With BLYP, we obtain for PdTl2Br6 in Fm-3m a computed band-gap energy of 0.35 eV. In experiments on ZrP2 (Pnma), the density is 5.098 g/cm³ (X-ray). With PBEsol, we obtain for ZrP2 (zirconium diphosphide) in P6/mmm a calculated density of 5.334 g/cm³, a mean nearest-neighbour (NN) spacing of 2.519 Å, a unit cell dimension a of 4.053 Å, a c-axis lattice parameter of 3.352 Å and an average distance from the P site to its 3 nearest neighbors of 2.340 Å. Calculations on La2PtSi3 in Imm2 with BLYP (remark: doubtful: it includes the strain energy of another functional's geometry) yield an E_form of -0.84 eV atom⁻¹. With GFN1-xTB (tight binding), we obtain for GeBi4Te7 in P-3m1 (-3% biaxial strain in the (0001) plane, other dimensions held) (remark: without LO-TO splitting) a highest-frequency Γ mode without LO–TO splitting of 206 cm-1.